Calculated properties

According to r2SCAN meta-GGA, Ba3InHf2O9 (P-3m1) has a bulk modulus of 145 GPa.